Computed values

compound, space group, system, method, remark, result
the reaction CH3CH2CH3* → CH3CH2CH2* + H* on Co/Si-terminated CoSi(100), -, -, harmonic transition-state theory on RPBE//rev-vdW-DF2, -, base-10 logarithm of the per-site reverse rate constant in s⁻¹ at 300 °C and unit coverages 9.4; log10 of the reactive sticking coefficient at 300 °C -11.9
a free-standing (111) film of 5 cation layers cut from polar orthorhombic (Pca21) ZrO2, -, "polar axis c, with 4 × (O replaced by NH) on each face per 46 Å² cell", r²SCAN+rVV10, not checked against measurements, "Δd_1,2/d_bulk (cation layers counted from the positive-polarization face) -1.8 %; Δd_2,3/d_bulk (cation layers counted from the positive-polarization face) 0.7 %; Δd_3,4/d_bulk (cation layers counted from the positive-polarization face) 0.6 %; Δd_4,5/d_bulk (cation layers counted from the positive-polarization face) -3.0 %"
bare C54 TiSi₂(001) surface, -, "reaction Hf(NMe2)4 → C8H23HfN4* + H* (by C-H scission; Hf(NMe2)4 = tetrakis(dimethylamido)hafnium) at a full inhibitor layer of butylphosphonic acid (bound by BuPO3H2 → PC4H10O3* + H*; 3.8 per nm²), 1.57 nm² cell, gas at 10 Pa", transition-state theory on rev-vdW-DF2//r²SCAN+rVV10, not checked against measurements; an unconfirmed saddle; assumes that the H is carried off; the slab has a lower form; with estimated vibrations, "log10 of the net turnover frequency in s⁻¹ at 150 °C, neglecting competing reactions -20.0; log10 of the net turnover frequency in s⁻¹ at 250 °C, neglecting competing reactions -17.5; log10 of the net turnover frequency in s⁻¹ at 350 °C, neglecting competing reactions -15.9"
gaseous SiCpH3⁺, -, "doublet, cation of: (cyclopentadienyl)silane", ωB97X-D3(BJ), -, zero-point energy 2.960 eV
wurtzite GaN, #186, "mercury substituting for gallium (HgGa), charge -1, no free-carrier scattering, 1e20 defects/cm³, averaged over directions", HSE06 (partly with r²SCAN force constants) + T-matrix and Boltzmann transport, "the same calculation in r2SCAN missed its lab check on dopants that give free carriers; the defect's scattering is probably a little low; from a small supercell, whose images affect the defect strongly", "κL (300 K, defect IFC perturbation only) 140 W/(m·K)"
H at an interstitial site in amorphous In-Ga-Zn oxide (In:Ga:Zn = 5:1:3 at. ratio), -, 168-atom sample no. 5, HISS + transition-state theory with r²SCAN prefactors, "a learned potential made the glass; the activation energy is too high, to judge by measurements", log₁₀(D / cm² s⁻¹) in charge state +1 at 100 °C -22.9; log₁₀(D / cm² s⁻¹) in charge state +1 at 200 °C -18.1; log₁₀(D / cm² s⁻¹) in charge state +1 at 300 °C -14.9; log₁₀(D / cm² s⁻¹) in charge state +1 at 400 °C -12.7
(0001) surface of β-Si₃N₄ with 6.0 OH and 6.0 NH groups per square nanometre, -, "dichlorobis(cyclopentadienyl)hafnium adsorbed, 1.50 nm² cell", transition-state theory on optB88-vdW//r²SCAN+rVV10, not checked against measurements; the slab has a lower form, Arrhenius Ea for molecular desorption at 250 °C 0.78 eV; log10 of the rate constant for non-dissociative desorption in s⁻¹ at 150 °C 8.5; log10 of the rate constant for non-dissociative desorption in s⁻¹ at 250 °C 10.3; log10 of the rate constant for non-dissociative desorption in s⁻¹ at 350 °C 11.5; log10 of the rate constant for non-dissociative desorption in s⁻¹ at 450 °C 12.3
"SiO₂ (amorphous, surface OH: 4.1 nm⁻²)", -, "band of the antisymmetric C-H stretch of CH3 bonded to N (the higher in wavenumber of 2 such; 3 modes per cell) at the reacting site before the step O-H* + O-Hf(NEtMe)3* → (O)2Hf(NEtMe)2* + HNEtMe (earlier: Hf(NEtMe)4 binds at O-H and loses NEtMe as HNEtMe), 1.5 nm² cell", r²SCAN+rVV10, "such values missed their lab check in r2SCAN+rVV10; one small patch, and a learned potential made the glass", intensity-weighted band center in the harmonic approximation 3086 cm-1; anharmonic vibrational frequency in the Morse approximation 2954 cm-1; harmonic vibrational frequency upon H-to-D isotopic substitution 2284 cm-1
aqueous cleavage of the Si-H bond of Si(SiH3)(PH2)(OH)-H (a cluster model of silicon with phosphorus) by HF, -, "3 further explicit waters, etchant at 1 mol/L, an alternative to the lowest path found, associative path", r²SCAN-D4/SMD//B3LYP-D4, this method missed its lab check; a structure keeps a stray imaginary mode, activation free energy at 25 °C (largest rise from the reactants or any earlier minimum) 52.7 kJ mol⁻¹
"pair of bare W(110) and, as its reference, amorphous SiO₂ with 4.1 OH/nm²", -, "initial uptake of AlCl3 after the inhibitor (dimethylamino)trimethylsilane (100 Pa; a full layer wherever it stays), precursor at 10 Pa", transition-state theory on r²SCAN+rVV10 (no better than guessing on published processes), "this method missed its lab check on sticking probabilities; first steps on ideal surfaces, not a film's selectivity; one patch of a glass that a learned potential made; the reference surface relaxed to a lower form; the slab has a lower form; this approach missed its lab check on selectivity; uptake on SiO2 may be too high; uptake on W(110) is rough", orders of magnitude by which uptake on W(110) is faster than on SiO₂ at 150 °C 9.0; orders of magnitude by which uptake on W(110) is faster than on SiO₂ at 250 °C 8.2
bare (0001) face of ruthenium, -, "reaction AlMe3 → AlMe2* + Me* (AlMe3 = trimethylaluminium) at a full inhibitor layer of butanethiol (bound by BuSH → C4H9S* + ½ H2; 5.7 per nm²), 1.57 nm² cell", r²SCAN+rVV10, "not checked against measurements; the inhibitors move aside, over an unknown barrier; the top may be a constrained point on the way into the layer", apparent activation energy relative to the separated reactants 1.33 eV
ZrO₂ (polar orthorhombic Pca2₁) doped with Nd on 6.25% of the cation sublattice and charge-balanced by vacancies on 1.56% of O sites, -, "(001) film at +2% biaxial strain, one quasi-random Zr30Nd2O63 cell, single domain, axis 1 the long one and 3 along the polarization as counted from fluorite", r²SCAN+rVV10, -, clamped-ion contribution to the piezoelectric constant e33 0.56 C m⁻²; ionic contribution to the piezoelectric coefficient e33 -2.81 C m⁻²; frozen-ion elastic constant C33 393 GPa